Compound & Symmetry & System & Method & Remark & Result \\
\hline
La3Ir7Pt2 & C2/m & Hf substituting for La (16-fold site), 1 in 9 & r2SCAN & - & density of states within about 0.4 eV of the Fermi level 0.724 states/eV per atom \\
Ga2Ag2STe3 & C2, No. 5 & - & HSE06 & - & mean distance from Ga to its 4 nearest neighbours 2.554 Å \\
K3H2F & I4/mmm, No. 139 & O-on-F substitution, 1 of 9 replaced & PBEsol & - & substitution energy 4.14 eV \\
η-carbide-type Cu2Ti4O & - & Cr-on-Ti substitution (6-fold site), 1 of 16 replaced & r2SCAN+rVV10 & - & density of states within about 0.4 eV of the Fermi level 0.737 states/eV per atom; spin polarisation near the Fermi level -12.23 %; net spin moment of the cell 9.485 μB; largest spin moment on one atom 2.792 μB \\
PbCdKCs & Ama2, No. 40 & Ba-on-K substitution, x_Ba = 12.5% & r2SCAN & - & lattice constant a 6.707 Å; lattice constant b 8.986 Å; lattice constant c 11.54 Å; mean distance from the doped site to its 15 nearest neighbours 4.269 Å; change in volume per atom -0.718 % \\
CoCuK2H6(11-20) & P-3m1, No. 164 & d_slab = 11.1 Å & LDA & - & ionization energy 3.43 eV \\
AlGaNAs(1 0 0) & Pmn21, No. 31 & d_slab = 5.2 Å & HSE06 & - & electron affinity 3.93 eV \\
Al2Cu4Ni & Cm, No. 8 & - & PBEsol & - & lowest optical phonon at the zone centre (negative if imaginary) 127.5 cm⁻¹ \\
Ga4NP2As & Cm & S substituting for P (site 2 of 4), 1 in 12 & PET-OMAD-S+D3(BJ) (machine-learned potential) & - & substitution energy -0.45 eV \\
Ru3BiO6 & R3, No. 146 & Pb-on-Ru substitution (site 2 of 3), 1 of 9 replaced & vdW-DF2 & doubtful: it includes the strain energy of another functional's geometry & substitution energy 0.50 eV \\
In2B2As3Sb & Cm, No. 8 & - & PBEsol & - & density of states within about 0.4 eV of the Fermi level 0.226 states/eV per atom \\
ScKSe2(11-20) & R-3m, No. 166 & d_slab = 5.9 Å & HISS & - & ionization energy 5.05 eV \\